{"compound": "dimerized Si(100)-(2×1) with one terminal Si-F bond per dimer atom", "system": "etch step (*Si)2SiF2 + HCl(g) → (*Si)SiClF2 + *SiH (HCl breaking the Si-Si back bond; once the site has reacted with 1 F2), 1.18 nm² cell", "method": "HSE06-D3(BJ)//r²SCAN+rVV10", "remark": "not checked against measurements", "initial-state adsorption energy Ead (negative for binding) [eV]": -0.19, "reaction energy ΔEr (product relative to isolated reactants) [eV]": -0.68}